First-principles data

The (010) surface of monoclinic MnNi3Ga [C2/c, #15] (12.9 Å film) was studied in HSE06, where its density of states within about 0.2 eV of the Fermi level equals 0.287 states/eV per atom, its spin polarisation near the Fermi level equals -13.06 % and its largest spin moment on one atom equals 3.942 μB.
A Ge substitutional on Al (next to 6 Al and 8 Ru) in orthorhombic Ru3AuAl4 [Pmmm, #47] (1 in 16) was studied in MACE-MPA-0 (machine-learned potential), where its substitution energy equals 0.78 eV.